{"compound": "*CH₃CH → *CH₃C + *H on Al₃Ta(110) (Al-terminated)", "method": "rev-vdW-DF2", "remark": "this method missed its lab check", "E_TS − E_IS, with the adsorbed reactant as initial state [eV]": 0.86}
{"compound": "SiCl₂OCH(CH₂N(CH₃)₂)(CH₃)* → SiCl₂* + dmap* on the Ni/Si-terminated NiSi(111) surface", "system": "dmap: 1-dimethylamino-2-propoxide", "method": "RPBE//rev-vdW-DF2", "E_TS − E_IS, with the adsorbed reactant as initial state [eV]": 0.48}
{"compound": "reaction AlH2(iPr-amd)* → AlH(iPr-amd)* + H* on Al/Co-terminated CoAl(110)", "system": "iPr-amd: N,N'-diisopropylacetamidinate", "method": "rev-vdW-DF2", "remark": "this method missed its lab check", "E_TS − E_IS, with the adsorbed reactant as initial state [eV]": 0.04, "transition-state level on the energy profile, with the gas-phase reactant as zero [eV]": -3.89}
{"compound": "H scission step SiH₂OC(CH₃)(CHC(CH₃)(O))* → SiHOC(CH₃)(CHC(CH₃)(O))* + H* on the (111) facet of Mo", "method": "optB88-vdW//rev-vdW-DF2", "remark": "the same calculation in rev-vdW-DF2 missed its lab check", "E_TS − E_IS, with the adsorbed reactant as initial state [eV]": 0.24}
{"compound": "the reaction CH3CH2C* → CH3CHC* + H* on Si-terminated hexagonal MoSi2(10-11)", "method": "optB88-vdW//rev-vdW-DF2", "remark": "the same calculation in rev-vdW-DF2 missed its lab check", "E_TS − E_IS, with the adsorbed reactant as initial state [eV]": 0.34}
{"compound": "bond cleavage in Si₂H₆* giving SiH₃SiH₂* + H* on Si-terminated C54-TiSi₂(111) after preadsorption of 8.8 Br atoms nm⁻²", "system": "1.36 nm² surface supercell", "method": "RPBE//rev-vdW-DF2", "remark": "the surface itself rearranges; the layer has a lower arrangement that the search missed; the search may have missed a lower arrangement of the layer; may include a further rebuilding of the surface; the layer is metastable; the reactant is unbound in this method, so this means little", "E_TS − E_IS, with the adsorbed reactant as initial state [eV]": 2.14}
{"compound": "surface reaction cyclo[CH₂CH₂CH₂CH₂CH₂CH₂](ads) → cyclo[CH₂CH₂CH₂CH₂CH₂CH](ads) + H(ads) on Ru(101̄1)", "method": "rev-vdW-DF2", "remark": "this method missed its lab check", "E_TS − E_IS, with the adsorbed reactant as initial state [eV]": 0.56, "transition-state level on the energy profile, with the gas-phase reactant as zero [eV]": -0.17}
{"compound": "the reaction CHNH2* → NH2* + CH* on Al/Ir-terminated IrAl(110)", "method": "RPBE//rev-vdW-DF2", "E_TS − E_IS, with the adsorbed reactant as initial state [eV]": 1.18}